1. Sm2Be2GeO7 (space group P-421m): r2SCAN mean phonon frequency ⟨ω⟩ for Sm atoms 141 cm-1, mean phonon frequency ⟨ω⟩ for Be atoms 676 cm-1, mean phonon frequency ⟨ω⟩ for Ge atoms 312 cm-1, mean phonon frequency ⟨ω⟩ for O atoms 473 cm-1
2. InSeS (space group P2$_1$/c): r2SCAN+rVV10 mean phonon frequency ⟨ω⟩ for In atoms 117 cm-1, mean phonon frequency ⟨ω⟩ for Se atoms 145 cm-1, mean phonon frequency ⟨ω⟩ for S atoms 230 cm-1
3. SrSO$_3$ (strontium sulfite) (space group P2$_1$/m): r2SCAN mean phonon frequency ⟨ω⟩ for Sr atoms 125 cm-1, mean phonon frequency ⟨ω⟩ for S atoms 518 cm-1, mean phonon frequency ⟨ω⟩ for O atoms 445 cm-1
4. scandium aluminate perovskite (space group Pnma): r2SCAN mean phonon frequency ⟨ω⟩ for Sc atoms 279 cm-1, mean phonon frequency ⟨ω⟩ for Al atoms 433 cm-1, mean phonon frequency ⟨ω⟩ for O atoms 488 cm-1